Calculated properties

CuGa2PSe2 (space group I-4m2); SevenNet-0 (machine-learned potential); arithmetic mean of the Voigt and Reuss shear moduli: 22.99 GPa; Young's modulus E in the Hill approximation: 61.86 GPa; C11: 100.2 GPa; C12: 39.53 GPa; C13: 56.91 GPa; C33: 95.04 GPa
monoclinic Sn8Au2Ni3Co (space group Pm, #6); PET-OMat-S (machine-learned potential); arithmetic mean of the Voigt and Reuss shear moduli: 34.81 GPa; Young's modulus E in the Hill approximation: 91.91 GPa; Poisson's ratio (Voigt–Reuss–Hill average): 0.320; longitudinal wave speed cL in a polycrystal: 3.768 km/s; vt (polycrystal): 1.938 km/s; Debye temperature from elastic wave velocities: 237.2 K
tetragonal BiNdSbO4Cl (space group I4/mmm, #139); MACE-MPA-0 (machine-learned potential); arithmetic mean of the Voigt and Reuss shear moduli: 19.57 GPa; Young's modulus E in the Hill approximation: 53.97 GPa; C11: 201.5 GPa; C12: 48.00 GPa; C13: 33.79 GPa; C33: 89.80 GPa
Nb3W2Mo2 (space group R-3m); PET-OMat-S (machine-learned potential); arithmetic mean of the Voigt and Reuss shear moduli: 76.56 GPa; Young's modulus E in the Hill approximation: 206.7 GPa; C11: 326.4 GPa; C12: 176.3 GPa; C13: 185.7 GPa; C33: 315.8 GPa
hexagonal Sc2CsRbS4 (space group P-6m2, #187); PET-MAD-S 1.6+D3(BJ) (machine-learned potential); arithmetic mean of the Voigt and Reuss shear moduli: 32.80 GPa; Young's modulus E in the Hill approximation: 81.42 GPa; C11: 95.67 GPa; C12: 31.33 GPa; C13: 27.28 GPa; C33: 109.5 GPa
BaSrCa2Se8 (space group P422); SevenNet-l3i5 (machine-learned potential); arithmetic mean of the Voigt and Reuss shear moduli: 18.24 GPa; Young's modulus E in the Hill approximation: 47.13 GPa; C11: 58.98 GPa; C12: 38.04 GPa; C13: 21.97 GPa; C33: 59.63 GPa
Ru2Ni2Cu2AlGa (space group P4mm); PET-OMat-S (machine-learned potential); arithmetic mean of the Voigt and Reuss shear moduli: 58.25 GPa; Young's modulus E in the Hill approximation: 157.6 GPa; C11: 201.5 GPa; C12: 177.8 GPa; C13: 154.1 GPa; C33: 233.1 GPa
tetragonal Zr3Ba4O10 (space group I4/mmm, #139); MACE-MPA-0 (machine-learned potential); arithmetic mean of the Voigt and Reuss shear moduli: 67.45 GPa; Young's modulus E in the Hill approximation: 171.8 GPa; C11: 240.4 GPa; C12: 67.77 GPa; C13: 73.00 GPa; C33: 229.2 GPa
tetragonal Cu3Pt2 (space group I4/mmm, #139); SevenNet-0 (machine-learned potential); arithmetic mean of the Voigt and Reuss shear moduli: 47.78 GPa; Young's modulus E in the Hill approximation: 131.1 GPa; C11: 239.3 GPa; C12: 143.5 GPa; C13: 152.7 GPa; C33: 179.5 GPa
orthorhombic AlZn2CuTe4 (space group Aem2, #39); SevenNet-0 (machine-learned potential); arithmetic mean of the Voigt and Reuss shear moduli: 16.47 GPa; Young's modulus E in the Hill approximation: 44.26 GPa; max. Γ phonon freq. (computed cell): 305.7 cm^-1; total energy with respect to the I-42m-ordered phase: 9.738 meV atom⁻¹; Poisson's ratio (Voigt–Reuss–Hill average): 0.343; longitudinal wave speed cL in a polycrystal: 3.617 km/s
trigonal TlAu6La2 (space group P-3m1, #164); PET-MAD-S 1.6 (machine-learned potential); arithmetic mean of the Voigt and Reuss shear moduli: 16.70 GPa; Young's modulus E in the Hill approximation: 47.01 GPa; C11: 100.8 GPa; C12: 66.16 GPa; C13: 79.02 GPa; C33: 132.4 GPa
trigonal RuHfCl6 (space group P-31m, #162); r2SCAN+rVV10; arithmetic mean of the Voigt and Reuss shear moduli: 10.39 GPa; Young's modulus E in the Hill approximation: 26.33 GPa; C11: 27.92 GPa; C12: 6.98 GPa; C13: 7.82 GPa